Crystal  Case  Functional  Remark  Result
F⁻(aq) with NH4⁺(aq) cleaving the Si-Si bond of SiF2-Si on an edge of a ten-atom silicon cluster capped with H modelling a (100) surface  3 further explicit waters, etchant at 1 mol/L, its parts already together, associative path  ωB97M-V/SMD//B3LYP-D4  this method missed its lab check; no saddle was found, so a constrained structure stands in for it  electronic energy at the second saddle point (breaking Si···Si bond) with the separated reactants taken as zero -33.5 kJ mol⁻¹
aq. H2O2 oxidation of Zn(OH)(H2O)2-SeH (Zn-Se bond, ZnSe cluster model)  3 further explicit waters, etchant at 1 mol/L, multistep oxidation  ωB97M-V/SMD//B3LYP-D4  this method missed its lab check; probably too high, as this functional overestimates saddles with a long O-O bond; includes the metal's uptake of water; the metal may hold too few waters  TS2 electronic energy relative to the reactant asymptote, concerted Se-O formation, Zn-Se and O-O cleavage with H transfer 43.6 kJ mol⁻¹